HISS run on hexagonal strontium silver silicide (SrAgSi) (P63/mmc, no. 194), in the unit cell of SrCuSi finished: calculated Eg = 0.00 eV
DFT-PBEsol run on rhombohedral In7P5As2 (R3m, no. 160) finished: C44 = 26.54 GPa, νH = 0.293, HV (empirical estimate) = 4.557 GPa, polycrystalline P-wave velocity = 4.533 km/s, transverse wave speed cT in a polycrystalline solid = 2.451 km/s, ΘD (elastic) = 274.3 K